Sr2H2BrI in P4mm, neutral Br interstitial, 24-atom cell | LDA | calculated largest energy gap near the Fermi level 2.362 eV | calculated energy gap between occupied and unoccupied states 0.296 eV
CoPd2 in C2/m | PET-OMat-S (machine-learned potential) (remark: without LO-TO splitting) | maximum zone-center phonon frequency (no LO-TO splitting) 246 1/cm